Calculations on one impact of a neutral 50 eV Ar atom on Si(100)-(2×1) surface with all dimers doubly occupied by F (one per dimer atom) (angle of incidence 75° (normal = 0°), 0.63 Å from F 1.5 Å above the top and 1.83 Å from F 1.5 Å above the top, 0 K, depth below the topmost host atom, negative for positions above it) with r2SCAN molecular dynamics (remark: one trajectory, not a mean) yield a depth of the projectile (at 0.8 fs) of -4.70 Å, a depth of the projectile (at 5 fs) of -4.53 Å, a depth of the projectile (at 9.2 fs) of -4.37 Å, a depth of the projectile (at 13.4 fs) of -4.20 Å, a depth of the projectile (at 17.6 fs) of -4.03 Å and a depth of the projectile (at 21.7 fs) of -3.86 Å.

With r2SCAN molecular dynamics, we obtain for one impact of a neutral 50 eV Ar atom on bare (100) face of Ge with tilted dimers in p(2×2) periodicity (at normal incidence, aiming point 0.1 Å from the highest Ge atom, line of incidence 0.10 Å from surface Ge and 1.87 Å from Ge at a depth of 1.6 Å, substrate at 0 K, depths relative to the highest substrate atom, positive into the substrate) (remark: the slab is thin for this impact; one trajectory, not a mean) a depth of the projectile (at 0.8 fs) of -3.87 Å, a depth of the projectile (at 5 fs) of -3.22 Å, a depth of the projectile (at 9.2 fs) of -2.57 Å, a depth of the projectile (at 13.5 fs) of -1.92 Å, a depth of the projectile (at 18.2 fs) of -1.29 Å and a depth of the projectile (at 20.3 fs) of -1.13 Å.

Calculations on one impact of a neutral 25 eV Ar atom on 4H-SiC(0001), with one H on each top Si atom (incident along the normal, aimed at a point 0.1 Å from the highest Si atom, on a line that passes 0.10 Å from H 1.5 Å above the top and 0.10 Å from Si at the top, slab at 0 K, depths below the host's highest atom, negative above it) with r2SCAN molecular dynamics (remark: one trajectory, not a mean) yield a depth of the projectile (at 35.6 fs) of -1.31 Å, a depth of the projectile (at 49.9 fs) of -0.70 Å, a depth of the projectile (at 103.9 fs) of -1.69 Å, a depth of the projectile (at 133.9 fs) of -2.93 Å, a depth of the projectile (at 148.4 fs) of -3.54 Å and a depth of the projectile (at 177 fs) of -4.76 Å.